Simulation summary

Cl transfer from adsorbed SiH$_2$Cl$_2$ to the surface, leaving adsorbed SiH$_2$Cl, on Si-terminated C54-TiSi$_2$(111) already bearing 10.3 CH$_3$ per square nanometer, slab cell with a surface area of 1.36 nm² by r2SCAN+rVV10//rev-vdW-DF2 (remark: the same calculation in rev-vdW-DF2 missed its lab check on clean surfaces' barriers; the layer has a lower arrangement that the search missed; the surface itself rearranges; the layer rearranges into a lower form than its reference; may include a further rebuilding of the surface; the barrier may be too low, as DFT didn't follow the whole path) -> transition-state energy referenced to the vapour-phase reactant 1.99 eV
Al$_3$Lu (Pm$\bar{3}$m), nitrogen-vacancy pair (N$_{\mathrm{i}}$–V$_{\mathrm{Lu}}$) by RPBE + defect scattering theory (remark: not checked against measurements) -> residual resistivity per atomic percent in the dilute limit 21.1 μΩ cm per at.%
bare (100)-oriented TiN surface, ordered monolayer of the phosphonic acid C18H39O3P (R-PO(OH)2 → RPO3H* + ½ H2, R = octadecyl) by r2SCAN+rVV10 on rev-vdW-DF2 geometries (remark: this kind of calculation missed its lab check) -> molecular areal density of lowest energy per molecule (candidates 3.2, 3.74 and 4.48) 4.48 molecules/nm²
amorphous Al$_2$O$_3$ with a surface fluorine density of 7.2 nm⁻², C atom (bonded to H, O and 2 C) of intact adsorbed AlMe2(OiPr), adsorbed at an areal density of 0.90/nm² by r2SCAN+rVV10 (remark: one small patch, and a learned potential made the glass; the surface is metastable, as it has a lower form; a bond of the surface opens) -> carbon–hydrogen bond length 1.10 Å, carbon–oxygen bond length 1.48 Å, shortest C–C bond 1.51 Å, longest C–C bond 1.52 Å, height above the topmost non-hydrogen atom of the adsorbate-free surface 1.2 Å
protolytic elimination of CH$_4$ from Si(CH$_3$)(OCH$_3$)$_3$ + CH$_3$OH to form Si(OCH$_3$)$_4$ in the gas phase by PBE0-D3(BJ)//ωB97X-D3(BJ) (remark: the same calculation in ωB97M-V missed its lab check on activation energies) -> ΔH‡ (298 K, singlet path, vs. separated reactants) 152.1 kJ/mol
α-cristobalite SiO2(101) with 4.9 OCH3 per nm², Al atom (in CH3AlCl; bonded to C and Cl, and to 2 O of the surface) of reacted AlMe2Cl (split into CH3AlCl (on O) and C2H6 (with CH3 from the slab, with no bond to the surface)), coverage 0.61 per nm² by PBEsol ΔSCF on r2SCAN+rVV10 geometries (remark: not checked against measurements; other products may be lower) -> Al 2p3/2 BE shift from the vapor-phase Me2AlCl value for Al with bonds to 2 C and Cl -1.78 eV
3C-carborundum, vanadium replacing silicon, 3C polytype, charge -1, spin 1, about Td symmetry, nucleus: Si with 4 C at 1.88 to 1.89 Å, 4.35 Å from the atom with the most spin, mean of 6 alike by HSE06 hybrid DFT -> ∫(ρ↑ − ρ↓) dV over the atom's Voronoi cell 0.000 electrons
(CH$_3$)$_3$CNH$_2$* → CH$_3$C(CH$_2$)(CH$_3$)NH$_2$* + H* on Ru(0001) with 1.3 hfac ligands per nm² preadsorbed, 1.59 nm² cell, hfac: hexafluoroacetylacetonate by harmonic transition-state theory on rev-vdW-DF2 (remark: this method missed its lab check on clean surfaces' barriers; may be too fast, as any rise to the separated fragments isn't counted) -> base-10 logarithm of the forward reaction rate constant in s⁻¹ at 200 °C 8.6, base-10 logarithm of the forward reaction rate constant in s⁻¹ at 300 °C 9.4, base-10 logarithm of the forward reaction rate constant in s⁻¹ at 400 °C 9.9
reaction Al(Me-amd)Cl* → Al(Me-amd)* + Cl* on Al-terminated NiAl(100), Me-amd: N,N'-dimethylacetamidinate by rev-vdW-DF2 (remark: this method missed its lab check) -> transition-state energy relative to the adsorbed reactant 0.79 eV
diamond-cubic Ge (Fd-3m), interstitial vanadium (V, which isn't a vacancy), at the measured lattice, charge +2, spin 3/2, about Td symmetry, nucleus: Ge with 4 Ge at 2.45 to 2.52 Å and 1 V at 2.86 Å, 2.86 Å from the atom with the most spin, mean of 6 alike by r2SCAN on HSE06 geometries -> ∫(ρ↑ − ρ↓) dV over the atom's Voronoi cell 0.053 electrons
clean (001)-oriented monoclinic HfO$_2$ surface, intact adsorbed XeF2, adsorbed at an areal density of 0.95/nm² by r2SCAN on r2SCAN+rVV10 geometries (remark: the surface is metastable, as it has a lower form; at best metastable, as a reacted form is lower) -> vacuum-level shift upon adsorption (vs. the adsorbate-free surface) -0.45 eV
hydroxyl-terminated hexagonal La$_2$O$_3$(0001) with a surface OH density of 10.0 nm⁻², band of the bend of OH bonded to three La (the lower in wavenumber of 2 such; one mode per cell) at the reacting site before the step O-H* + SiMe3(NMe2) → O-SiMe3* + HNMe2, 1.2 nm² per periodic cell by r2SCAN+rVV10 (remark: not checked against measurements; one of several forms of this termination) -> infrared intensity per cell for polarization perpendicular to the surface 0.0 km/mol
a-InGaZnO (In:Ga:Zn = 2:3:1), Ga atom (with a share of the trapped electrons; neighbours O at 1.84, 1.96 and 2.15 Å; nearest metal In at 2.84 Å; 1.49 Å from the defect) at an O vacancy (charge 0; the missing O was bonded to 1 In and 2 Ga; nearest metals Ga at 1.5 Å, In at 1.9 Å, Ga at 2.4 Å, Ga at 3.3 Å and Ga at 3.7 Å) by r2SCAN meta-GGA (remark: not checked against measurements; a learned potential made the glass; with the core hole its sign may differ) -> initial-state Ga 1s binding energy relative to the average for gallium in the defect-free film -0.01 eV, initial-state chemical shift of the Ga 1s XPS binding energy from the same atom's defect-free value 0.06 eV
a shorted capacitor of wurtzite Zn0.67Mg0.33O (0001) between Mo(110) electrodes, 8 cation planes thick, ordered alloy with zigzag chains of the rarer cation, bcc Mo strained to fit the film, single domain by r2SCAN+rVV10 (remark: not checked against measurements; the electrode is strained by up to 5.3%; an interface reacted; carriers spilled into the film in r2SCAN+rVV10, so barriers and fields reflect a pinned band edge, not the interface) -> out-of-plane internal field E$_{int}$ in the film (positive if parallel to the polarization) 3.4 MV/cm
Ga$_2$O$_3$ in the amorphous state, O atom (bonded to 3 Ga at 1.84 to 2.03 Å), melt-quench model no. 5, without defects by LAK on r2SCAN geometries (remark: such values missed their lab check; a learned potential made the glass) -> NQCC C_Q for ¹⁷O 5.33 MHz
Si at the coherent interface of Cu(111) with two sheets of h-BN, one solute atom per 0.66 nm², matched at 1:1 surface cells, rotated by 0°, BN strained by 0.7% and 0.7% by rev-vdW-DF2 (remark: not checked against measurements; an idealized interface, with no sites tried inside the BN) -> min E$_{seg}$ vs. substitutional solute in bulk Cu (E$_{seg}$ < 0: segregation favored) -0.34 eV